{"compound": "NiPdFe2", "space_group": "I4/mmm", "method": "r2SCAN meta-GGA", "lowest q = 0 optical phonon frequency ν_opt (minus sign if imaginary) [cm-1]": 153.5}